Task: estimate the r2SCAN+rVV10 result for K2S3 [Cmc21].
Answer: electron DOS effective mass 0.96 m_e, conduction-band effective DOS at 300 K 2.4e+19 cm⁻³, E$_{CB2}$ − E$_{CB1}$ 1.09 eV, m$_{h}$ 3.6 m_e, hole DOS mass m$_{dh}$ 5.8 m_e and effective DOS N$_{v}$ (T = 300 K) 3.5e+20 cm⁻³

As measured, CdIn2S4 (Fd-3m) has a hole mass of 0.3 m_e.
Task: estimate the DFT (r2SCAN) result for CdIn2S4 [Fd-3m].
Answer: electron DOS effective mass 0.14 m_e, conduction-band effective DOS at 300 K 1.4e+18 cm⁻³, E$_{CB2}$ − E$_{CB1}$ 0.51 eV, m$_{h}$ 1.5 m_e, hole DOS mass m$_{dh}$ 8.9 m_e and effective DOS N$_{v}$ (T = 300 K) 6.7e+20 cm⁻³

Task: estimate the DFT (r2SCAN) result for Ag$_{6}$SSe$_{2}$ [P4$_{2}$/mnm].
Answer: electron DOS effective mass 0.21 m_e, conduction-band effective DOS at 300 K 2.4e+18 cm⁻³, E$_{CB2}$ − E$_{CB1}$ 0.53 eV, m$_{h}$ 0.52 m_e, hole DOS mass m$_{dh}$ 1.4 m_e and effective DOS N$_{v}$ (T = 300 K) 4.1e+19 cm⁻³

Q: What does r2SCAN+rVV10 give for As$_{3}$LaZn$_{3}$ [P6$_{3}$/m]?
A: The electron DOS effective mass is 1.7 m_e, the conduction-band effective DOS at 300 K is 5.8e+19 cm⁻³, the E$_{CB2}$ − E$_{CB1}$ is 0.04 eV, the m$_{h}$ is 0.27 m_e, the hole DOS mass m$_{dh}$ is 0.33 m_e and the effective DOS N$_{v}$ (T = 300 K) is 4.8e+18 cm⁻³.

Q: What does r2SCAN+rVV10 give for Rb4Sm3BiS8 [R-3m]?
A: The electron DOS effective mass is 1.1 m_e, the conduction-band effective DOS at 300 K is 2.8e+19 cm⁻³, the E$_{CB2}$ − E$_{CB1}$ is 0.00 eV, the m$_{h}$ is 1.6 m_e, the hole DOS mass m$_{dh}$ is 6.6 m_e and the effective DOS N$_{v}$ (T = 300 K) is 4.3e+20 cm⁻³.

Task: estimate the DFT (r2SCAN) result for Ti3Sb2(PO4)6 [R3].
Answer: electron DOS effective mass 22 m_e, conduction-band effective DOS at 300 K 2.6e+21 cm⁻³, E$_{CB2}$ − E$_{CB1}$ 0.00 eV, m$_{h}$ 9.9 m_e, hole DOS mass m$_{dh}$ 13 m_e and effective DOS N$_{v}$ (T = 300 K) 1.2e+21 cm⁻³

Q: What does DFT (r2SCAN) give for Ba$_{4}$CdO$_{12}$Re$_{2}$ [R3m]?
A: The electron DOS effective mass is 6.6 m_e, the conduction-band effective DOS at 300 K is 4.2e+20 cm⁻³, the E$_{CB2}$ − E$_{CB1}$ is 0.04 eV, the m$_{h}$ is 8.0 m_e, the hole DOS mass m$_{dh}$ is 15 m_e and the effective DOS N$_{v}$ (T = 300 K) is 1.4e+21 cm⁻³.

Q: What does DFT (r2SCAN) give for FrLa(CO3)2 [C2/c]?
A: The electron DOS effective mass is 2.3 m_e, the conduction-band effective DOS at 300 K is 8.9e+19 cm⁻³, the E$_{CB2}$ − E$_{CB1}$ is 0.13 eV, the m$_{h}$ is 5.3 m_e, the hole DOS mass m$_{dh}$ is 7.2 m_e and the effective DOS N$_{v}$ (T = 300 K) is 4.9e+20 cm⁻³.